crystal  case  method  remark  result
clean (10-10)-oriented AlN surface  F atom (in F4Mo; bonded to Mo) of reacted MoF6 (split into F4Mo (on Al and N) and 2 × F (on Al)), θ = 1.08 nm⁻²  r2SCAN ΔSCF on r2SCAN+rVV10 geometries  not checked against measurements; other products may be lower  initial-state term of ΔEB(F 1s) relative to F attached to Mo in MoF6 gas -1.34 eV
hydroxylated monoclinic ZrO2(-111) surface (4.5 bridging OH/nm²)  F atom (bonded to S; one of 5 alike) of intact adsorbed SF6, θ = 0.75 nm⁻²  r2SCAN ΔSCF on r2SCAN+rVV10 geometries  not checked against measurements  initial-state term of ΔEB(F 1s) relative to F attached to S in SF6 gas 0.34 eV
bare TiN(100)  F atom (bonded to C; one of 2 alike) of intact adsorbed CF3, coverage 0.86 per nm²  r2SCAN ΔSCF on r2SCAN+rVV10 geometries  not checked against measurements  F 1s BE shift, initial-state part (adsorbate-free surface WF added, reference: F bonded to H in gas-phase HF) -0.36 eV